rutile GeO₂, ε_biax = +0.5% in the (001) plane | PBE+D3(BJ) | E(ε) − E(0): 0.484 meV/atom | average in-plane normal stress (+ tensile, − compressive): 1.574 GPa